LiO2Cl (P4_2/ncm), isolated sheet, 3L | r²SCAN+D3(BJ) | direction-averaged hole mass mh (harmonic mean) 3.104 m₀
CoCuS2 (P2_1/m) | r²SCAN | direction-averaged hole mass mh (harmonic mean) 1.022 m₀ | Voigt–Reuss–Hill shear modulus 36.20 GPa | Young's modulus (Voigt–Reuss–Hill average) 97.82 GPa | isotropic Poisson ratio (VRH) 0.351 | longitudinal acoustic velocity (polycrystalline average) 5.711 km s⁻¹ | transverse sound velocity vt of the polycrystalline aggregate 2.734 km s⁻¹
ZnYPS (R-3m) | rVV10 | direction-averaged hole mass mh (harmonic mean) 0.362 m₀ | Voigt–Reuss–Hill shear modulus 23.14 GPa | Young's modulus (Voigt–Reuss–Hill average) 59.34 GPa | C11 117.1 GPa | C12 39.75 GPa
Ag2CaSiS4 (I222) | r²SCAN | direction-averaged hole mass mh (harmonic mean) 0.398 m₀ | median of the energy distribution of optical transitions 6.030 eV
Pb2GeBr6 (P-31m), isolated sheet, 4L | rVV10 | direction-averaged hole mass mh (harmonic mean) 1.302 m₀
Be2Mg5ZnS8 (C2) | r²SCAN | direction-averaged hole mass mh (harmonic mean) 0.632 m₀ | alloy formation enthalpy from the I-42m parent compounds BeZn3S4 and BeMg3S4 2.283 meV per atom
MgBaO2 (Pnma) | PBEsol | direction-averaged hole mass mh (harmonic mean) 1.355 m₀ | Voigt–Reuss–Hill shear modulus 41.20 GPa | Young's modulus (Voigt–Reuss–Hill average) 107.8 GPa | isotropic Poisson ratio (VRH) 0.308 | longitudinal acoustic velocity (polycrystalline average) 5.345 km s⁻¹
CrLiBr4 (P2/m), isolated sheet, 1 ML | LDA+U | direction-averaged hole mass mh (harmonic mean) 0.831 m₀ | maximum local spin moment 3.195 Bohr magnetons
NbSe2IBr (P-1), isolated sheet, 2L | rVV10 (remark: doubtful) | direction-averaged hole mass mh (harmonic mean) 2.107 m₀
inverse perovskite Sr3GeO (Pnma) | PBEsol | direction-averaged hole mass mh (harmonic mean) 0.132 m₀
CdCl2 (cadmium chloride) (R-3m), isolated sheet, 2L | rev-vdW-DF2 (remark: doubtful) | direction-averaged hole mass mh (harmonic mean) 1.133 m₀
SnPb4STe4 (Cm) | vdW-DF3-opt2 (remark: doubtful) | direction-averaged hole mass mh (harmonic mean) 0.091 m₀
Al2CuPSe2 (F222) | PBEsol (remark: doubtful: it relaxed to a cell whose proportions differ from the given one's by over 8%) | direction-averaged hole mass mh (harmonic mean) 0.409 m₀ | Voigt–Reuss–Hill shear modulus 32.57 GPa | Young's modulus (Voigt–Reuss–Hill average) 85.74 GPa | C11 131.8 GPa | C12 40.19 GPa | C13 62.86 GPa
Hf3ZrS2Se6 (Pm), sheet, 2 layers | rVV10 | direction-averaged hole mass mh (harmonic mean) 0.198 m₀
SrCa3S2Cl4 (Pm) | r²SCAN+D3(BJ) | direction-averaged hole mass mh (harmonic mean) 1.083 m₀ | Voigt–Reuss–Hill shear modulus 13.80 GPa | Young's modulus (Voigt–Reuss–Hill average) 34.80 GPa | alloy formation enthalpy from the R-3m parent compounds Ca2SCl2 and Sr2SCl2 7.278 meV per atom | isotropic Poisson ratio (VRH) 0.261
MgCaP2Se6 (R3) | rVV10 | direction-averaged hole mass mh (harmonic mean) 1.145 m₀